Simulation summary

Q: What does r²SCAN give for V4Ru5Zn (space group R-3m)?
A: The density is 9.68 g/cc, the E_hull (compound itself excluded from the hull) is 5 meV atom⁻¹, the cohesive energy of the solid is 5.52 eV atom⁻¹ and the Fermi-level density of states is 0.75 per eV per atom.

Q: What does r2SCAN+rVV10 give for BiCuP2Te6 (space group R-3)?
A: The density is 5.94 g/cc, the E_hull (compound itself excluded from the hull) is 132 meV atom⁻¹ and the cohesive energy of the solid is 2.87 eV atom⁻¹.

Task: estimate the r²SCAN result for CeNiAl (space group P-62m).
Answer: density 6.84 g/cc, E_hull (compound itself excluded from the hull) -31 meV atom⁻¹, cohesive energy of the solid 4.62 eV atom⁻¹ and Fermi-level density of states 0.64 per eV per atom

Task: estimate the r2SCAN+rVV10 result for LiTa3O8 (space group C2/c).
Answer: density 8.29 g/cc, E_hull (compound itself excluded from the hull) -9 meV atom⁻¹ and cohesive energy of the solid 7.20 eV atom⁻¹

Q: What does r²SCAN give for Y2Fe2Co15 (space group R-3m)?
A: The density is 8.08 g/cc, the E_hull (compound itself excluded from the hull) is 18 meV atom⁻¹, the cohesive energy of the solid is 4.75 eV atom⁻¹ and the Fermi-level density of states is 0.66 per eV per atom.

In the lab, CsSmCdSe3 (Cmcm) shows a density of 5.529 g/cm³ (orthorhombic, 153 K, calculated from X-ray cell).
Q: What does r²SCAN give for CsSmCdSe3 (space group Cmcm)?
A: The density is 5.32 g/cc and the E_hull (compound itself excluded from the hull) is -11 meV atom⁻¹.

In the lab, CrSi (P213) shows a density of 5.38 g/cm³ (B20).
Task: estimate the GGA-PBEsol result for FeSi-type chromium monosilicide.
Answer: density 5.65 g/cc, E_hull (compound itself excluded from the hull) 81 meV atom⁻¹ and Fermi-level density of states 1.07 per eV per atom

Q: What does r²SCAN give for Cu2MgSiTe4 (space group I-42m)?
A: The density is 5.16 g/cc, the E_hull (compound itself excluded from the hull) is 24 meV atom⁻¹ and the cohesive energy of the solid is 3.25 eV atom⁻¹.

Task: estimate the r2SCAN+rVV10 result for H3O6P2Rb (space group P-1).
Answer: density 2.67 g/cc, E_hull (compound itself excluded from the hull) 45 meV atom⁻¹ and cohesive energy of the solid 4.50 eV atom⁻¹

Task: estimate the r²SCAN result for Y3SiN (space group Cmcm).
Answer: density 4.91 g/cc, E_hull (compound itself excluded from the hull) 81 meV atom⁻¹, cohesive energy of the solid 5.48 eV atom⁻¹ and Fermi-level density of states 0.52 per eV per atom

Q: What does r²SCAN give for GaGeSc2 (space group Amm2)?
A: The density is 4.96 g/cc, the E_hull (compound itself excluded from the hull) is 1 meV atom⁻¹, the cohesive energy of the solid is 4.52 eV atom⁻¹ and the Fermi-level density of states is 0.61 per eV per atom.

Task: estimate the r2SCAN+U result for BaCo2O8P2 (space group P-3).
Answer: density 3.69 g/cc and E_hull (compound itself excluded from the hull) 24 meV atom⁻¹

Q: What does r²SCAN give for MgSeTeZn (space group P3m1)?
A: The density is 4.45 g/cc, the E_hull (compound itself excluded from the hull) is 28 meV atom⁻¹ and the cohesive energy of the solid is 2.99 eV atom⁻¹.

Q: What does r2SCAN+rVV10 give for AgPS (space group Pnma)?
A: The density is 4.63 g/cc, the E_hull (compound itself excluded from the hull) is 39 meV atom⁻¹ and the cohesive energy of the solid is 3.41 eV atom⁻¹.

Task: estimate the r2SCAN+U result for BaCdCuF7 (space group P2_1/c).
Answer: density 5.38 g/cc and E_hull (compound itself excluded from the hull) 6 meV atom⁻¹

Task: estimate the r2SCAN+rVV10 result for HgBiSb (space group Cm).
Answer: density 9.74 g/cc, E_hull (compound itself excluded from the hull) 57 meV atom⁻¹, cohesive energy of the solid 1.96 eV atom⁻¹ and Fermi-level density of states 0.29 per eV per atom

Q: What does r²SCAN give for CuSr3Zn2 (space group Pnma)?
A: The density is 4.15 g/cc, the cohesive energy of the solid is 2.18 eV atom⁻¹ and the Fermi-level density of states is 0.695 per eV per atom.

Task: estimate the r²SCAN result for Sr2CuGa3 (space group P6/mmm).
Answer: density 4.96 g/cc, cohesive energy of the solid 3.09 eV atom⁻¹ and Fermi-level density of states 0.672 per eV per atom